Crystal & Symmetry & Case & Theory & Remark & Electron affinity (EA) [eV] \\
\hline
Bi2Te2Se & R-3m & free-standing 2D crystal, 1-layer & PBE+D3(BJ) & - & 4.42 \\
ZnSiN2 & R-3m & (11-20) surface, 5.6 Å film & GGA-PBEsol & - & 4.25 \\
Ga3As2Sb & Cc & (010)-oriented surface, 10.7 Å slab & HSE06@PBE & - & 3.65 \\
Sb2SeTe2 & R3m & sheet, 2 layers & r²SCAN+D4 & doubtful & 4.38 \\